amorphous Ta2O5 film surface with an areal OH density of 4.7/nm², bis(acetylacetonato)dioxomolybdenum adsorbed, surface cell area 1.27 nm²; transition-state theory on rev-vdW-DF2//r2SCAN+rVV10 (remark: not checked against measurements; one patch of a glass that a learned potential made; the slab has a lower form); Arrhenius activation energy of molecular desorption (250 °C) 1.56 eV; log10 of the rate constant of molecular desorption in s⁻¹ (150 °C) 3.1; log10 of the rate constant of molecular desorption in s⁻¹ (250 °C) 6.7; log10 of the rate constant of molecular desorption in s⁻¹ (350 °C) 9.0; log10 of the rate constant of molecular desorption in s⁻¹ (450 °C) 10.8
polar orthorhombic (Pca21) ZrO2 with Y on 6.25% of the cation sites, Ce on 3.12% of the cation sites and compensating vacancies on 1.56% of the O sites, stress-free, one quasi-random Zr29Y2CeO63 cell; DFT-PBEsol; mean static permittivity (at fixed strain) 27.5; static permittivity along the long axis a (at fixed strain) 23.2; static permittivity along b (at fixed strain) 28.9; static permittivity along the polar axis c (at fixed strain) 30.4